DFT results

VAlO4 (Cmcm, no. 63) by GGA-PBEsol → volume per atom 10.8 Å3/atom
Co12NbTa3 (Im-3m, no. 229) by r2SCAN meta-GGA → volume per atom 11.7 Å3/atom
CaPbSn2Te3S (C2/m) by r2SCAN meta-GGA → volume per atom 31.5 Å3/atom
Sc10BC (C2/m, no. 12) by PET-MAD-S 1.6 (machine-learned potential) → volume per atom 22.1 Å3/atom
PdPtS4 (C2/m, no. 12) by rVV10 → volume per atom 18.7 Å3/atom
GaInCoY2 (Cm, no. 8) by PET-OMat-S (machine-learned potential) → volume per atom 22.2 Å3/atom
RuPdAs (F-43m) by r2SCAN+SOC → volume per atom 15.8 Å3/atom
Al2AuPd (Pmn2_1, no. 31) by GGA-PBEsol → volume per atom 16.0 Å3/atom
Sc5CoGa4 (P4/mmm) by SevenNet-l3i5 (machine-learned potential) → volume per atom 18.2 Å3/atom
Fe2Sr2OSe2F2 (I4/mmm, no. 139) by PET-OMat-S (machine-learned potential) → volume per atom 18.2 Å3/atom
Sn4Zn2HgCdSb8 (C2, no. 5) by GGA-PBEsol → volume per atom 32.8 Å3/atom
Ti2I5Br (Amm2) by rev-vdW-DF2 → volume per atom 33.9 Å3/atom